First-principles data

r2SCAN+SOC gives cubic perovskite potassium magnesium fluoride a spin-orbit split-off energy of 0.032 eV, a VB spin splitting of 0.00 meV, an α (VB spin splitting) of 0.00 eV Å, a conduction-electron spin splitting of 0.00 meV and a conduction-band spin-splitting constant α of 0.00 eV Å.
r2SCAN+SOC predicts that Fr2ICl (space group R-3m) has a spin-orbit split-off energy of 0.95 eV, a VB spin splitting of 0.00 meV, an α (VB spin splitting) of 0.00 eV Å, a conduction-electron spin splitting of 0.00 meV and a conduction-band spin-splitting constant α of 0.00 eV Å.
r2SCAN+SOC predicts that Ba$_2$LaSbO$_6$ (space group Fm-3m, No. 225) has a spin-orbit split-off energy of 0.017 eV, a VB spin splitting of 0.00 meV, an α (VB spin splitting) of 0.00 eV Å, a conduction-electron spin splitting of 0.00 meV and a conduction-band spin-splitting constant α of 0.00 eV Å.
r2SCAN+SOC predicts that Ti$_3$Ni$_4$As$_4$ (space group I-42m, No. 121) has a spin-orbit split-off energy of 0.067 eV, a VB spin splitting of 0.00 meV and a conduction-electron spin splitting of 11 meV.
r2SCAN+SOC predicts that Sr3SeS2 (space group Immm) has a spin-orbit split-off energy of 0.23 eV, a VB spin splitting of 0.00 meV, an α (VB spin splitting) of 0.00 eV Å, a conduction-electron spin splitting of 0.00 meV and a conduction-band spin-splitting constant α of 0.00 eV Å.
r2SCAN+SOC predicts that Zn2SnGeP4 (space group I-4) has a spin-orbit split-off energy of 0.077 eV, a VB spin splitting of 0.00 meV and a conduction-electron spin splitting of 0.00 meV.
r2SCAN+SOC predicts that rock-salt calcium sulfide has a spin-orbit split-off energy of 0.090 eV, a VB spin splitting of 0.00 meV, an α (VB spin splitting) of 0.00 eV Å, a conduction-electron spin splitting of 0.00 meV and a conduction-band spin-splitting constant α of 0.00 eV Å.
r2SCAN+SOC predicts that ordered Sr$_{0.2}$Ca$_{0.8}$Se (space group C2/m, No. 12) has a spin-orbit split-off energy of 0.40 eV, a VB spin splitting of 0.00 meV, an α (VB spin splitting) of 0.00 eV Å, a conduction-electron spin splitting of 0.00 meV and a conduction-band spin-splitting constant α of 0.00 eV Å.